Calculations on Pt replacing Pd (PtPd) in B2 PdAl (1 in 16) with optB86b-vdW (remark: doubtful: it includes the strain energy of another functional's geometry) yield a substitution energy of -0.2 eV.
Calculations on Rh replacing Cu (RhCu) in chalcopyrite copper indium disulfide (I-42d) (1 in 8) with SOGGA11 (remark: doubtful: it includes the strain energy of another functional's geometry) yield a substitution energy of 1.7 eV.
Calculations on Zr replacing Bi (Zr_Bi) in tetragonal zircon bismuth vanadium tetraoxide (I41/amd) (1 in 6) with DFT-r2SCAN (remark: doubtful: the cell isn't fully relaxed) yield a substitution energy of -5.1 eV.
With DFT-PBEsol, we obtain for Se replacing As (SeAs) (site 7 of 7) in monoclinic indium gallium aluminum arsenide (InGa5AlAs7) (Cm) (1 in 21) (remark: doubtful) a substitution energy of 0.3 eV.